Simulation summary

Calculations on NaNiIO6 (space group P312) with BSE on r2SCAN yield a linear dichroism of the O K edge of 0.54 Mb and a depth of the O K edge's first peak under the conduction band by the Bethe-Salpeter equation of 2.0 eV. With r²SCAN, we obtain for the Ca2YIr4Ge4(112) surface (space group I-42m, no. 121) a surface energy of 1.43 J/m². With r²SCAN, we obtain for the Ti2V2Ni(103) surface (space group I4/mmm, no. 139) (non-spin-polarized) a work function of 3.87 eV. With r2SCAN+rVV10, with independent particles, we obtain for pilsenite (Bi4Te3) (space group R-3m) a film's extinction coefficient k at 193 nm of 1.15 and a film's refractive index n at 193 nm of 1.25. With HSE, we obtain for zircon-type YPO4 a formation energy of -3.19 eV per atom. Calculations on Cu2Al2SeS3 (space group C2, no. 5) with r²SCAN yield a formation energy of -0.92 eV per atom. With r2SCAN+rVV10, we obtain for In4SnS8 (space group R3m, no. 160) a lattice thermal conductivity along a at 300 K by the Boltzmann equation in r2SCAN of 3.32 W/(m K), a lattice thermal conductivity along b at 300 K by the Boltzmann equation in r2SCAN of 3.32 W/(m K), a lattice thermal conductivity along c at 300 K by the Boltzmann equation in r2SCAN of 3.63 W/(m K), a free path beyond which half of the heat is carried at 300 K by the Boltzmann equation in r2SCAN of 106.4 nm, a mean lattice thermal conductivity with one isotope of each element at 300 K by the Boltzmann equation in r2SCAN of 3.43 W/(m K) and a share of the heat-carrying phonons' scattering that is by four-phonon collisions at 300 K by the Boltzmann equation in r2SCAN of 8.2 %. Calculations on CaBi2O4 (space group C2/m, no. 12) with r2SCAN's bands fitted to HSE06's (with spin-orbit coupling) yield a band gap of the bands used, in HSE06 with spin-orbit coupling of 2.81 eV. Calculations on Co2Ni3 (space group I4/mmm, no. 139) with GGA-PBEsol yield a volume of 10.4 Å³ per atom. With Meep, on r2SCAN, we obtain for ScZr3N4 (space group Pm-3m, no. 221) a wire-grid extinction ratio at 365 nm of 3.8 dB and a wire-grid transmittance at 365 nm of 75 %. With r2SCAN+rVV10, we obtain for LiZr3Te6 (space group P-3m1, no. 164) a formation energy of -1.09 eV per atom. With r²SCAN, we obtain for Mo5B6 (space group Cmmm, no. 65) a bulk modulus of 324 GPa. Calculations on the CaCuGe(10-11) surface (space group P-6m2, no. 187) with r²SCAN yield a surface energy of 0.73 J/m². Calculations on Ni3V2O8 (space group Cmce) with HSE06, on the structure from r2SCAN+U yield an electronic permittivity of 4.71. With r²SCAN, we obtain for MgPd4Pt (space group Cmmm, no. 65) a calculated band gap of 0.00 eV. With r²SCAN, we obtain for the CaRhAl(102) surface (space group Pnma, no. 62) a surface energy of 1.05 J/m². Calculations on Ag3TaTe4 (space group P-43m, no. 215) with r2SCAN+rVV10 yield a calculated band gap of 1.43 eV. Calculations on Ca2TiRuO6 (space group P21/c, no. 14) with Meep, on r2SCAN yield a wire-grid extinction ratio at 365 nm of 12.3 dB and a wire-grid transmittance at 365 nm of 71 %. Calculations on the (01-12) facet of boron subarsenide (B6As) with r2SCAN+rVV10 yield a surface energy of 2.59 J/m². With the Bethe-Salpeter equation (on r2SCAN's bands), we obtain for Ba3GeO4 (space group Pmn21, no. 31) a binding energy of the lowest singlet exciton by the Bethe-Salpeter equation of 0.662 eV, a height of the lowest singlet exciton above the lowest triplet of 795.1 meV, a best-polarised oscillator strength of the first bright exciton of 6.1 per nm³, a total oscillator strength of the first bright exciton of 2.02 per nm³, a separation of the lowest singlet from the first that isn't dark of 0.000 meV and a separation of the first bright exciton from the lowest singlet of 0.000 meV. Calculations on Bi2ZnF8 (space group C2/m, no. 12) with HSE yield a formation energy of -2.45 eV per atom. Calculations on the PdAu3(111) surface (space group I4/mmm, no. 139) with r2SCAN+rVV10 yield a work function of 5.15 eV. Calculations on Ni3Si4 (space group R-3m, no. 166) with isotropic Eliashberg theory in r2SCAN yield a superconducting temperature by isotropic Eliashberg theory of 0.7 K. With r²SCAN, we obtain for AgCuZnGeTe4 (space group I-4, no. 82) a bulk modulus of 50 GPa.